A Sb substitutional on S (SbS) (site 1 of 2) in a sheet of Zr₃S₅Te (1 in 20) was studied in mTASK, where its work function equals 5.9 eV.
Within GGA-PBEsol, a (1 0 0)-oriented Ni₂Ce₂Mg surface (space group P4/mbm, tetragonal) (7.4 Å film) is found to have a work function of 2.9 eV.
Within HSEsol, a (112̄0)-oriented MAX-phase V₂CGe surface (4.5 Å film) is found to have a work function of 4.3 eV.
Within r²SCAN, the (001) surface of AuCu2 (space group I41/amd) (23.0 Å film) is found to have a work function of 4.7 eV.
The (110) surface of MgSc5Ni4 (space group P4/mmm) (6.7 Å film) was studied in GGA-PBEsol, where its work function equals 3.6 eV.
Within HSE06+D3(BJ), a freestanding sheet of Mo₃NbS₈ (space group Cm, monoclinic) (2 layers) is found to have a work function of 6.2 eV.
a (1 1 0)-oriented Cu₂PdY₃ surface (space group P4/mmm, tetragonal) (7.3 Å film) was studied in r²SCAN, where its work function equals 3.2 eV.
a (1 0 1)-oriented ZnAg₄Ca₅ surface (space group P4/mmm, tetragonal) (10.7 Å film) was studied in BEEF-vdW, where its work function equals 3.4 eV.